Calculated properties

Crystal & System & Method & Remark & Log10 of the zero-point-corrected forward rate per second (at 125 °C) & Log10 of the zero-point-corrected forward rate per second (at 400 °C) \\
\hline
a Si dangling bond (backed by two Si and one Ge) near the interface of SiO2 on Si0.5Ge0.5(001) strained to Si & 0.8 Å into the Si0.5Ge0.5 from interface 2, total charge +1, reaction: Si-H + H in a bond of the channel → bare Si + H2 & HISS + transition-state theory with a kT/h prefactor & one path at one site in one model; the H2 is bound to the site; the reactants have a lower arrangement; the same calculation in HSE06 missed its lab check & 1.8 & 6.6 \\